Simulation summary

* TaCo (Cmcm), (010) surface, 12.4 Å film: HSE vacuum work function 3.81 eV